Calculated properties

| Compound | System | Theory | Remark | Isotropic ²⁹Si hyperfine coupling a [MHz] | Axial ²⁹Si hyperfine coupling b (A∥ = a + 2b) [MHz] |
|---|---|---|---|---|---|
| alpha-quartz silica | Ir atom occupying a Si lattice site (IrSi), charge 0, spin 3/2, about C1 symmetry, nucleus: Si with 4 O at 1.61 to 1.62 Å, 3.18 Å from the atom with the most spin | DD-PBE0 on HSE06 geometries | the isotropic part lacks core polarization | -1.90 | -0.74 |
| Si (silicon) | Cd interstitial (Cdᵢ), charge +1, spin 1/2, about Td symmetry, nucleus: Si with 4 Si at 2.36 Å, 7.08 Å from the atom with the most spin, mean of 4 alike | PBEsol on HSE06 geometries | this charge is never the stable one; probably depends on the cell's size; the isotropic part lacks core polarization | -4.79 | -0.02 |